[DFT-r2SCAN] YTaN2 (110) (space group Pnma, No. 62): work function = 3.13 eV
[DFT-r2SCAN] Mn4FeCo3 (100) (space group Immm, No. 71): work function = 3.68 eV
[DFT-PBEsol] Sc3Ga4 (110) (space group Immm, No. 71): work function = 3.91 eV
[DFT-r2SCAN] Er2MgGa2 (100) (space group P4/mbm, No. 127): work function = 3.74 eV
[DFT-r2SCAN] TiMo5 (space group C2/m), (40-1) surface: work function = 3.79 eV
[DFT-r2SCAN] Ti8W7 (301) (space group P42/mnm, No. 136): work function = 3.75 eV
[DFT-r2SCAN] HfCuSi2 (102) (space group P4/nmm, No. 129): work function = 4.50 eV
[DFT-r2SCAN] hexagonal Laves phase VBe2 (10-12): work function = 3.99 eV
[DFT-r2SCAN] Ba2IrO4 (001) (space group I4/mmm, No. 139): work function = 1.92 eV
[DFT-r2SCAN] PaAu3 (331) (space group Fm-3m, No. 225): work function = 4.01 eV
[DFT-r2SCAN] PrPd2As2 (116) (space group I4/mmm, No. 139): work function = 3.78 eV
[DFT-r2SCAN] HfFe2Si2 (space group Pbcm), (100) surface: work function = 5.17 eV
[DFT-r2SCAN] VAs2 (vanadium diarsenide) (space group C2/m, No. 12), (10-1) slab: work function = 5.09 eV
[DFT-r2SCAN] VZn2 (space group I4/mmm), (103) surface: work function = 4.59 eV
[DFT-r2SCAN] TcCoAl (110) (space group I4mm, No. 107): work function = 4.72 eV
[DFT-r2SCAN] CaAuGa (101) (space group Pnma, No. 62): work function = 2.96 eV
[DFT-r2SCAN] MnNi7As2 (space group I4/mmm), (103) surface: work function = 4.46 eV
[DFT-r2SCAN] CaEuAgSi3 (110) (space group Fmmm, No. 69): work function = 3.52 eV
[DFT-r2SCAN] TiCuSiAs (space group P4/nmm), (102) surface: work function = 4.40 eV
[DFT-r2SCAN] ZrCuGe2 (113) (space group P4/nmm, No. 129): work function = 4.10 eV
[DFT-r2SCAN] ScFe6Ga6 (011) (space group Immm, No. 71): work function = 4.22 eV
[DFT-r2SCAN] Sc2MgGa2 (space group P4/mbm), (100) surface: work function = 3.87 eV
[DFT-r2SCAN] ZrCuSiP (113) (space group P4/nmm, No. 129): work function = 4.53 eV
[DFT-r2SCAN] TiW (110) (space group Cmmm, No. 65): work function = 4.26 eV